First-principles data

Compound, Space group, Case, Theory, Electron affinity [eV]
(11-20) Al3PAs2 surface, "P3m1, trigonal", 4.0 Å thick film, HSEsol, 3.53